compound  symmetry  system  functional  remark  result
Sr2SH2  I4/mmm  -  MS2  doubtful  harmonic average of the effective mass of holes over crystal directions 1.237 m_e
silver lanthanum molybdate  I-4  under 20 GPa pressure  PBEsol  -  lowest optical phonon frequency at Γ (imaginary shown as negative) 62.95 cm-1; ⟨ε∞⟩ 6.580; long-wavelength refractive index n∞ averaged over polarisation directions 2.565; birefringence n∥ − n⊥ relative to the optic axis -0.097
WTi2  I4/mmm  -  HISS  without LO-TO splitting  highest phonon wavenumber at q = 0 (without LO–TO splitting) 308 cm-1
TaAl2C3  P-3m1  ε_biax = -2% in the (10-10) plane  HSE06  -  cell volume per atom 9.9 Å³/atom